We ran r2SCAN+rVV10 on ThTe2Br2 [C2/m] and found that its E_exf per unit area is 15.0 meV Å⁻², its E_exfol/atom is 77 meV/atom and its single-layer ionisation potential is 5.78 eV. We ran r2SCAN+rVV10 on InSnF3 [Cm] and found that its E_exf per unit area is 15.7 meV Å⁻², its E_exfol/atom is 58 meV/atom and its ΔV_vac across the monolayer is 0.42 eV. When BiScS2 [P3m1] is calculated with r2SCAN+rVV10, the E_exf per unit area is 61.7 meV Å⁻², the E_exfol/atom is 177 meV/atom, the interlayer binding energy without relaxation of the isolated layer is 75.1 meV Å⁻², the exfoliation energy E_exf referenced to a more stable stacking sequence is 68.1 meV Å⁻² and the monolayer DOS at EF is 0.14 per eV per atom. When FeInO2Cl2 [Pmm2] is calculated with r2SCAN+U+rVV10, the E_exf per unit area is 14.5 meV Å⁻², the E_exfol/atom is 32 meV/atom, the ΔV_vac across the monolayer is 0.60 eV and the monolayer thickness between outermost atomic centers is 5.45 angstrom. When NbHTeS [R3m] is calculated with r2SCAN+rVV10, the E_exf per unit area is 26.8 meV Å⁻², the E_exfol/atom is 69 meV/atom, the ΔV_vac across the monolayer is 1.31 eV and the monolayer thickness between outermost atomic centers is 3.56 angstrom. When YSbSe3 [P21/m] is calculated with r2SCAN+rVV10, the E_exf per unit area is 16.5 meV Å⁻², the E_exfol/atom is 48 meV/atom and the single-layer ionisation potential is 5.89 eV. When Cu2P8Se3Br2 [Pbcm] is calculated with r2SCAN+rVV10, the E_exf per unit area is 18.1 meV Å⁻², the E_exfol/atom is 50 meV/atom, the single-layer ionisation potential is 5.44 eV and the monolayer EA is 3.81 eV. We ran r2SCAN+rVV10 on CaCd3Br8 [R-3m] and found that its E_exf per unit area is 11.7 meV Å⁻², its E_exfol/atom is 55 meV/atom, its single-layer ionisation potential is 7.71 eV and its monolayer EA is 3.68 eV. When In2HfF6 [P-3m1] is calculated with r2SCAN+rVV10, the E_exf per unit area is 17.9 meV Å⁻², the E_exfol/atom is 56 meV/atom, the single-layer ionisation potential is 6.25 eV and the monolayer EA is 1.88 eV. We ran r2SCAN+rVV10 on HfTaSe4 [P2/m] and found that its E_exf per unit area is 19.6 meV Å⁻², its E_exfol/atom is 74 meV/atom, its exfoliation energy E_exf referenced to a more stable stacking sequence is 21.6 meV Å⁻², its monolayer DOS at EF is 0.33 per eV per atom and its single-layer work function Φ is 4.95 eV. We ran r2SCAN+rVV10 on YBiBr6 [C2] and found that its E_exf per unit area is 10.4 meV Å⁻², its E_exfol/atom is 57 meV/atom and its single-layer ionisation potential is 7.51 eV. We ran r2SCAN+rVV10 on TiGeTe [P4/nmm] and found that its E_exf per unit area is 29.2 meV Å⁻², its E_exfol/atom is 64 meV/atom, its monolayer DOS at EF is 0.33 per eV per atom, its single-layer work function Φ is 4.93 eV and its monolayer thickness between outermost atomic centers is 6.63 angstrom. We ran r2SCAN+rVV10 on CrUSe4 [P2/m] and found that its E_exf per unit area is 18.5 meV Å⁻², its E_exfol/atom is 77 meV/atom and its single-layer ionisation potential is 6.26 eV. When Ag4Te2SeS5 [Amm2] is calculated with r2SCAN+rVV10, the E_exf per unit area is 17.9 meV Å⁻², the E_exfol/atom is 51 meV/atom, the exfoliation energy E_exf referenced to a more stable stacking sequence is 22.3 meV Å⁻², the monolayer DOS at EF is 0.22 per eV per atom and the single-layer work function Φ is 4.85 eV. We ran r2SCAN+rVV10 on YI2Cl [C2/m] and found that its E_exf per unit area is 8.7 meV Å⁻², its E_exfol/atom is 51 meV/atom and its exfoliation energy E_exf referenced to a more stable stacking sequence is 9.3 meV Å⁻². When TiSe2 [P-3m1] is calculated with r2SCAN+rVV10, the E_exf per unit area is 21.8 meV Å⁻², the E_exfol/atom is 79 meV/atom, the monolayer DOS at EF is 0.21 per eV per atom, the band overlap energy of an isolated layer is 0.23 eV and the single-layer work function Φ is 5.46 eV.